First-principles data

Within SG4, monoclinic Sn3Ge5Si4 (Pm) is found to have a formation enthalpy of 0.08 eV/atom.